Simulation summary

compound	space group	method	cell volume per atom [Å3/atom]
Bi12IrTa2ReO28	P1	hybrid DFT (HSE06)	15
BaI3Tl	Cmcm	DFT (r2SCAN)	48